Calculated properties

When a 2D slab of ZrTe₂ (zirconium ditelluride) is calculated with r²SCAN, the work function φ is 4.92 eV.

When a 2D slab of MoTaTe₄ is calculated with GGA-PBE, the work function φ is 4.88 eV.

When a sheet of NbMoTe4 is calculated with rev-vdW-DF2, the work function φ is 5.01 eV.

We ran BLYP on a 2D slab of SnTiS₂Se₂ (using the HfSnS₂Se₂ cell parameters) and found that its work function φ is 5.89 eV.

We ran DFT-LDA on a 2D slab of SnTiSSe₃ (-1% uniaxial strain along the shortest lattice vector) and found that its work function φ is 5.68 eV.

When a 2D slab of ReMoSe₃S is calculated with MS2, the work function φ is 4.35 eV.

When a 2D slab of ordered Hf₀.₅Zr₀.₅Se₀.₅S₀.₅Te is calculated with WC, the work function φ is 4.98 eV.

When a 2D slab of WTaSe₄ (both in-plane lattice constants changed by +1.5%) is calculated with DFT-LDA, the work function φ is 5.61 eV.